compound & space group & system & lab value & functional & remark & result \\
\hline
VMn$_{2}$Hf intermetallic & No. 225 & - & - & r2SCAN & doubtful & compression modulus 73 GPa \\
forsterite (magnesium orthosilicate) & No. 62 & +0.8% uniaxial strain along [100] & - & SevenNet-0 (machine-learned potential) & - & E(ε) − E(0) 0.302 meV per atom; tension-positive uniaxial stress 1.133 GPa \\
W$_{2}$SeTe$_{3}$ & No. 156 & -0.8% biaxial strain in the (0001) plane & - & GW (G₀W₀@LDA) & - & theoretical band gap E$_{g}$ 1.0 eV \\
boron nitride & No. 42 & - & - & LDA & - & electron band mass 0.46 mₑ \\
Hf$_{2}$Zr$_{2}$CN$_{3}$ & No. 166 & +1.5% biaxial strain in the (0001) plane & - & PET-OMat-S (machine-learned potential) & - & mean atomic volume 12 Å^3/atom \\
FeCoB (iron cobalt boride) & No. 8 & +1.6% uniaxial strain along [010] & - & PBEsol & - & magnetization M 0.9 μB/atom \\
ZrVF$_{6}$ (zirconium vanadium fluoride) & No. 139 & - & - & r2SCAN+rVV10 & - & magnetization M 0.0 μB/atom \\
KLiTe$_{2}$ (potassium lithium telluride) & No. 194 & at 1.5 GPa & - & PBEsol & - & unit-cell parameter a 4.759 Å; unit-cell parameter c 12.90 Å; density 3.954 g/cc; avg. NN distance r$_{NN}$ 2.969 Å \\
bismuth monoiodide & No. 221 & - & BiI (C2/m): formation enthalpy = -13.33 kcal/mol (298 K) & r2SCAN+D3(BJ) & - & formation energy from the elements 0.1 eV atom⁻¹ \\
Li$_{8}$SrMgB$_{4}$O$_{12}$ & No. 10 & - & - & HSE06@PBE & - & theoretical E$_{g}$^dir 6.375 eV \\
HfSn$_{3}$Se$_{8}$ (hafnium tin selenide) & No. 221 & at 4 GPa & - & PBEsol & - & density of states N(E) averaged over approximately E$_{F}$ ± 0.4 eV 0.686 states/eV per atom \\
CoNiO$_{2}$ (cobalt nickel oxide) & No. 10 & +1.2% biaxial strain in the (001) plane & - & rigid-ion Morse (force field) & doubtful: it relaxed to a cell whose proportions differ from the given one's by over 8% & mean atomic volume 10 Å^3/atom \\